Simulation summary

## alpha-aluminum(III) oxide, Be replacing Al, charge +2, spin 3/2, about C3 symmetry, nucleus: Al with 6 O at 1.83 to 2.00 Å, 2.0 Å from the atom with the most spin
PBEsol on HSE06 geometries results
remark: the isotropic part lacks core polarization
isotropic component of the aluminum-27 hyperfine interaction: -10.9 MHz
²⁷Al anisotropic hyperfine constant b (A∥ = a + 2b): 0.01 MHz

## AlN (aluminium nitride), Tc replacing Al, charge +2, spin 1, about C3v symmetry, nucleus: Al with 4 N at 1.87 to 1.96 Å, 3.19 Å from the atom with the most spin, mean of 3 alike
HSE06 results
remark: the isotropic part lacks core polarization
isotropic component of the aluminum-27 hyperfine interaction: 5.90 MHz
²⁷Al anisotropic hyperfine constant b (A∥ = a + 2b): 1.33 MHz